DFT results

At the hybrid DFT (HSE06) level, an O vacancy with added H near the interface of amorphous Al2O3 on ZnO(11-20) (in the amorphous Al2O3, 0.5 Å away from interface 1) (remark: one site in one model; one charge is only metastable; the passivant doesn't stay bonded at the defect; its depth differs with its charge; this method missed its lab check) shows a transition level above valence band of ZnO (+3/+1) of 2.53 eV.